formula & system & theory & remark & cumulative average reaction energy up to this coverage, starting from zero [eV] \\
\hline
β-Si$_3$N$_4$(10$\bar{1}$0) (bare starting surface) after loss of 0.8 N/nm² and uptake of 3 Br per N lost & reaction N(surface) + 3 HBr(g) → 3 Br(surface) + NH3(g), in-plane supercell area: 1.32 nm2 & r2SCAN+rVV10 & not checked against measurements; a rebuilt layer, which a real surface needn't reach & -7.11 \\